Calculated properties

hafnium diboride (HfB2) in #191, AlB2-type crystal, [2-1-10] tensile test, cell otherwise free to relax
functional: r²SCAN
remark: past the first instability in r2SCAN
minimum B–B distance at maximum stress among atoms that are neighbors in the unstrained crystal: 1.73 Å
length of the longest original B–B bond at the stress maximum: 2.18 Å
shortest Hf–B bond length at peak stress among bonds present in the unstrained crystal: 2.47 Å
maximum Hf–B bond length at peak stress (bonds as defined in the unstrained crystal): 2.71 Å